At the HSE06+D3 level, MgGeSb2I4 [P3m1, No. 156] shows an E_f of -0.53 eV atom⁻¹.